Crystal  Case  Theory  Remark  Shortest Ge–Ge bond length [Å]  Maximum Ge–Ge bond length [Å]  Surface–adsorbate Ge–O bond length [Å]
adsorbate-free (100) surface of Si0.5Ge0.5 with p(2×2)-ordered tilted dimers  surface Ge atom (bonded to 2 Ge, and to O of the adsorbate; 0.1 Å above the adsorbate-free surface's top heavy atom) beside reacted H2O2 (split into OH (on Ge and Si) and OH (on Si)), coverage = 0.82/nm2  r2SCAN+rVV10  one random arrangement of the alloy; other products may be lower  2.53  2.54  2.14